Calculated properties

formation of 2 H* from surface-bound H$_2$ on the (110) facet of Mo with 2.3 Cp rings per nm² already adsorbed, 1.75 nm² cell | RPBE//rev-vdW-DF2 (remark: not checked against measurements; an adsorbed state may be short-lived) | Δ$_r$E for separately adsorbed species: -0.99 eV
α-GeSe (Pnma), Sb on Ge's site | r2SCAN+rVV10 | antimony Bader net charge at a total defect charge of +1: 0.98 e | antimony Bader net charge at a total defect charge of -1: 0.58 e
Rh(111) with 9.1 F per nm² on its terrace, etch step *RhF2 + *F → RhF3(g) (the Rh is an adatom, and takes F from the terrace), 0.99 nm² cell | rev-vdW-DF2//r2SCAN+rVV10 (remark: not checked against measurements; a higher saddle may lie on the way; its electronic state is in doubt; r2SCAN+rVV10's magnetism here may be an artefact; the open-shell product is less sure) | overall barrier height with desorption, max(E$_j$ − E$_i$) for state j after state i: 2.14 eV
gas-phase ion-pair dissociation e⁻ + RuS$_3$ → RuS$_2$⁺ (rearranged) + S⁻ + e⁻ | B2GP-PLYP-D3(BJ)//ωB97X-D3(BJ) (remark: not checked against measurements; the double hybrid and the other functionals disagree) | 0 K thermochemical threshold energy: 11.16 eV
ZnInGaO4 (R3m), Na on Ga's site | HSE (remark: a further charge may be stable) | maximum stable charge state, q$_{max}$: 0.00 e | lowest stable charge state q: -2 e
bare ruthenium(0001), reaction [C4H9S]* + Hf(MeCp)2Me(OMe) → Me* + [C4H9S]Hf(MeCp)2(OMe) (Hf(MeCp)2Me(OMe) = methoxo(methyl)bis(methylcyclopentadienyl)hafnium) at a full inhibitor layer of butanethiol (bound by BuSH → C4H9S* + ½ H2; 5.7 per nm²), 1.57 nm² cell, gas at 10 Pa | transition-state theory on optB88-vdW//r2SCAN+rVV10 (remark: not checked against measurements; an inhibitor lifts off the surface, over an unknown barrier; from a constrained structure, not a true saddle; with estimated vibrations) | common logarithm of the forward reaction rate coefficient (per second, from the adsorbed state) at 250 °C: -53.6
B4 Nb3 (Immm), r2SCAN structure, axes a < b < c | r2SCAN + Boltzmann transport with a constant relaxation time (remark: this method missed its lab check on Hall coefficients for a constant mean free path) | ordinary low-field Hall coefficient R$_H$ for B ∥ a at 295 K (negative for electrons): -3.23 ×10⁻¹⁰ m³/C | ordinary Hall coefficient R$_0$ at 295 K in a weak field parallel to b (negative for electron-like carriers): -0.276 ×10⁻¹⁰ m³/C | weak-field ordinary Hall constant at 295 K for a c-axis field (positive if hole-like): -1.30 ×10⁻¹⁰ m³/C | ordinary Hall effect (OHE) coefficient averaged over orientations at 295 K (weak field, negative for electrons): -1.60 ×10⁻¹⁰ m³/C
Ta(NH$_2$)Br$_2$* isomerization to Ta(HBr)(NH)Br* on ε-TaN(10-11) (N termination) | rev-vdW-DF2 (remark: this method missed its lab check; only an estimate, as no saddle converged; the top lies below the separated reactants or products) | reaction barrier measured from the adsorbed reactant: 1.47 eV
I⁻ production by DEA to gas-phase GaClI with GaCl as the neutral fragment | r2SCAN-D4//ωB97X-D3(BJ) (remark: not checked against measurements) | 0 K thermochemical threshold energy: -1.88 eV
bare a-Al$_2$O$_3$ surface, Cl atom (bonded to Hf; Cl-Hf 2.35 Å) of intact adsorbed HfCl4, coverage 0.90 per nm² | HSE06 ΔSCF on r2SCAN+rVV10 geometries (remark: not checked against measurements; one small patch, and a learned potential made the glass; at best metastable, as a reacted form is lower) | Cl 2p3/2 binding energy shift relative to Cl bonded to Hf in gas-phase HfCl$_4$: -2.04 eV
gas-phase reaction CH2CHCHCH2 → CH2CHCCH2 + H | rev-vdW-DF2//PBE0-D3(BJ) | reaction enthalpy at 298 K: 405.6 kJ mol⁻¹
Lu-doped tetragonal (P42/nmc) Hf$_{0.5}$Zr$_{0.5}$O$_2$ with Lu on 6.25% of cation sites and compensating vacancies on 1.56% of O sites, clamped to the polar phase's (111) plane at +2% biaxial strain, in its own lowest orientation, one quasi-random Hf15Zr15Lu2O63 cell | GGA-PBEsol (remark: not checked against measurements; the tetragonal cell is distorted, and is tetragonal only on average) | ⟨ε$_∞$⟩: 5.25
isolated neutral Ge–Ir diatomic system, lowest electronic state found, relative to the separate atoms | scalar-relativistic PBE0 (remark: not checked against measurements) | interaction potential at an internuclear distance of 0.35 Å: 8484.3 eV | interaction potential at an internuclear distance of 0.4 Å: 5787.8 eV | interaction potential at an internuclear distance of 0.45 Å: 4079.9 eV | interaction potential at an internuclear distance of 0.5 Å: 2927.3 eV | interaction potential at an internuclear distance of 0.6 Å: 1529.4 eV | interaction potential at an internuclear distance of 0.7 Å: 843.2 eV
Gd/Nb co-substituted Pca2₁ ZrO$_2$ (Gd on 12.5% of cation sites, Nb on 12.5% of cation sites), stress-free, one quasi-random Zr24Gd4Nb4O64 cell | r2SCAN+rVV10 | effective number of nearest neighbors of Gd: 6.7 | mean bond distance of Gd to its bonded neighbours: 2.291 Å | effective number of nearest neighbors of Zr: 6.6 | mean bond distance of Zr to its bonded neighbours: 2.147 Å | effective number of nearest neighbors of Nb: 6.1 | mean bond distance of Nb to its bonded neighbours: 2.029 Å
isolated neutral K–Y diatomic system, lowest electronic state found, relative to the separate atoms | scalar-relativistic r2SCAN (remark: not checked against measurements) | interaction potential at an internuclear distance of 1.2 Å: 65.49 eV | interaction potential at an internuclear distance of 1.3 Å: 45.85 eV | interaction potential at an internuclear distance of 1.4 Å: 32.49 eV | interaction potential at an internuclear distance of 1.5 Å: 23.10 eV | interaction potential at an internuclear distance of 1.6 Å: 16.48 eV | interaction potential at an internuclear distance of 1.8 Å: 8.383 eV
Cu(111) with adsorbed AlCl3 and no other surface species or termination layer, not dissociated, surface concentration 1.14E14 cm-2 | vdW-DF2 (remark: the same calculation in r2SCAN+rVV10 missed its lab check; counts from the monomer, though the vapour can be largely dimers) | E$_{ads}$ (negative for stable adsorption): -0.71 eV
α-cristobalite SiO$_2$(101) surface with 2.4 OSi(CH3)3 and 2.4 OH groups per nm², C atom (bonded to 3 H and Al; one of 2 alike) of intact adsorbed AlMe2Cl, coverage 0.61 per nm² | r2SCAN+rVV10 (remark: one of several forms of this termination) | shortest C–H bond: 1.09 Å | length of the longest carbon–hydrogen bond: 1.10 Å | carbon–aluminum bond length: 1.96 Å | height relative to the topmost heavy atom of the surface before adsorption: -0.6 Å
bare W(110), reaction [C4H7O]* + Hf(NMe2)4 → NMe2* + [C4H7O]Hf(NMe2)3* (Hf(NMe2)4 = tetrakis(dimethylamido)hafnium) at a full inhibitor layer of butanal (bound by butanal → C4H7O* + ½ H2; 4.0 per nm²), 1.48 nm² cell, gas at 10 Pa | transition-state theory on rev-vdW-DF2//r2SCAN+rVV10 (remark: not checked against measurements; from a constrained structure, not a true saddle; the final products' energy is unknown; with estimated vibrations) | log10 of net reaction events per site per second at 150 °C, disregarding competing reactions: -47.8 | log10 of net reaction events per site per second at 250 °C, disregarding competing reactions: -40.0 | log10 of net reaction events per site per second at 350 °C, disregarding competing reactions: -34.6
SiMe3(NEt2) adsorbed on hydroxylated anatase TiO2(001), with 4.7 terminal OH per nm², coverage 0.78 per nm², reacted: SiC7H20N (with H from the surface, unbound) | r2SCAN+rVV10 (remark: not checked against measurements; the real surface's reconstruction is left out; other products may be lower) | reaction energy for chemisorption from the gas, with reaction at the surface (negative = exothermic): -1.32 eV
H$_2$O$_2$-mediated Si–O bond scission in the SiO$_2$ model cluster Si(OH)$_3$-OSi(OH)$_3$ in water without cleavage of the etchant's O–O bond, 3 further explicit waters, etchant at 1 mol/L, associative path | PBE0-D3(BJ)/SMD//B3LYP-D4 (remark: this method missed its lab check; the change with temperature is unreliable) | log₁₀(k$_{TST}$/s⁻¹) per bond (80 °C, [etchant] = 1 M): -0.2
CH$_2$C(C)CHCHC on (010)-oriented ScSi with a mixed Sc/Si terminating layer (crystal axes chosen so that c < a < b) | r2SCAN+rVV10//rev-vdW-DF2 (remark: the same calculation in rev-vdW-DF2 missed its lab check) | energy of formation from CH$_4$(g) and H$_2$(g): 7.57 eV
slab model of the monoclinic HfO$_2$ (010) surface (P21/c, free-standing, 6 cation layers), with 2 × (O replaced by 2 F) on each face per 26 Å² cell | r2SCAN+rVV10 (remark: the same calculation in HSE06 missed its lab check; the k-mesh can miss a band edge) | ionization energy from the bulk VBM averaged over both surfaces: 9.09 eV
Pca2_1 ZrO$_2$(001) ferroelectric capacitor with IrAl(110) top and bottom electrodes in short circuit, 8 cation planes thick, CsCl-type IrAl strained to fit the film, abrupt single-domain model, polarization counted from cubic fluorite | RPBE on r2SCAN+rVV10 geometries (remark: not checked against measurements; sensitive to the k-mesh) | internal electric field along the film normal (positive along the polarization): 0.7 MV/cm
Au2 Ga2 In1 (P6$_3$/mmc) | r2SCAN + spin-orbit coupling (remark: not checked against measurements) | ρλ along the a axis at constant λ: 10.6 ×10⁻¹⁶ Ω m² | resistivity–mean free path product for transport along c, constant-λ approximation: 22.6 ×10⁻¹⁶ Ω m² | ρλ averaged over directions at constant λ: 12.9 ×10⁻¹⁶ Ω m²
unpassivated Si(111)-2×2 surface with silicon adatoms, reaction SiH2Cl2(g) → SiH2Cl* + Cl* (dissociative adsorption; SiH2Cl goes to the Si rest atom and Cl to the Si adatom) at an adatom and the nearest rest atom (bare Si and bare Si), 1.54 nm² cell | transition-state theory on r2SCAN+rVV10 (remark: this method missed its lab check on barriers) | log10 of the rate in s⁻¹ per unoccupied site for gas-phase reactant at 1 Torr crossing the barrier at 400 °C: 1.5 | log10 of the rate in s⁻¹ per unoccupied site for gas-phase reactant at 1 Torr crossing the barrier at 600 °C: 1.6 | log10 of the rate in s⁻¹ per unoccupied site for gas-phase reactant at 1 Torr crossing the barrier at 800 °C: 1.6 | log10 of the rate in s⁻¹ per unoccupied site for gas-phase reactant at 1 Torr crossing the barrier at 1000 °C: 1.7 | log10 of the rate coefficient in s⁻¹ for crossing the barrier out of the adsorbed state at 400 °C: 9.6 | log10 of the rate coefficient in s⁻¹ for crossing the barrier out of the adsorbed state at 600 °C: 10.0
cubic indium oxide, point defect Cr$_{\mathrm{In}}$, charge 0, spin 3/2, on the In site with 6 O at a mean 2.18 Å, about S6 symmetry, nucleus: In with 6 O at 2.13 to 2.23 Å, 3.31 Å from the atom with the most spin, mean of 6 alike | PBEsol on HSE06 geometries (remark: the isotropic part lacks core polarization) | A$_{iso}$(¹¹⁵In): 93.0 MHz | axial component of the ¹¹⁵In hyperfine tensor, (A∥ − a$_{iso}$)/2: 1.16 MHz
Ga$_2$O$_3$ (amorphous), Ga atom (bonded to 5 O; 2.84 Å from the defect) at interstitial H (charge +1; as a hydroxyl; nearest metals Ga at 2.3 Å, Ga at 2.3 Å, Ga at 2.8 Å, Ga at 2.8 Å and Ga at 3.2 Å) | r²SCAN (remark: not checked against measurements; a learned potential made the glass; without the cell's charged background, about 0.2 eV higher per unit of positive charge; with the core hole its sign may differ) | ΔE$_B$(Ga 1s, initial state) with respect to the pristine-film Ga average: -0.12 eV | initial-state ΔBE(Ga 1s) vs. the same atom without the defect: 0.08 eV
NiAl (Pm-3m), interstitial Br, under 1 bar each of HBr and H2, if no compound forms | r2SCAN+rVV10 on rescaled r2SCAN geometries (remark: not checked against measurements; the small cell strains the interstitial, raising its energy) | base-10 logarithm of the solid solubility of bromine at 100 °C in atoms per matrix atom: -116.4 | base-10 logarithm of the solid solubility of bromine at 400 °C in atoms per matrix atom: -66.6 | base-10 logarithm of the solid solubility of bromine at 800 °C in atoms per matrix atom: -43.5
added zinc atom in densified amorphous SiO$_2$, charge 0, mean over cells | r2SCAN+rVV10 on r2SCAN geometries (remark: not checked against measurements; the glass is a bond-switching model) | E$_m$ for migration 10 Å away from the lowest-energy site: 1.70 eV
isolated neutral Ar–Cs diatomic system, lowest electronic state found, relative to the separate atoms | scalar-relativistic PBE0 (remark: not checked against measurements) | interaction potential at an internuclear distance of 0.25 Å: 10140.7 eV | interaction potential at an internuclear distance of 0.3 Å: 6650.1 eV | interaction potential at an internuclear distance of 0.35 Å: 4485.7 eV | interaction potential at an internuclear distance of 0.4 Å: 3154.7 eV | interaction potential at an internuclear distance of 0.45 Å: 2301.7 eV | interaction potential at an internuclear distance of 0.5 Å: 1729.8 eV
Ru atom dissolved interstitially in amorphous NbN, relaxed from the largest voids, mean over sites | PBEsol on r2SCAN geometries (remark: not checked against measurements; a learned potential made the glass; the glass settled further at some sites) | heat of solution relative to bulk Ru: 0.31 eV
Cl_Ni substitution at the CSL Σ5 (210)[001] symmetric tilt boundary in CaF2-structured NiSi$_2$, one solute atom per 1.30 nm² | r²SCAN (remark: not checked against measurements; the solute relaxes over 1 Å off that site) | energy change on moving the solute from a substitutional site in bulk NiSi$_2$ to the most stable segregation site: -3.58 eV